| compound | symmetry | case | theory | remark | result |
|---|---|---|---|---|---|
| hafnium zirconate (HfZrO4) | Pc | (H_i–C_O) defect complex, polar orthorhombic phase, Hf and Zr in alternate (001) planes, charge -3, at a 4-fold site of O, C1 symmetry, local vibrational mode: the highest of 4 | DFT (r2SCAN) | the structure may be metastable in r2SCAN | H→D isotope shift of the defect's harmonic vibrational frequency -431.7 1/cm; harmonic H/D frequency ratio with the defect's H replaced by D 1.398 |
| monoclinic HfO2 | P21/c | C on O's site next to W on Hf's site, charge -1, at a 4-fold site of O, C1 symmetry, local vibrational mode: the only one, mainly a stretch of W-C | DFT (r2SCAN) | its lab check passed, but had no case like this | change in harmonic wavenumber when the defect's carbon-12 atom is replaced by carbon-13 -34.1 1/cm |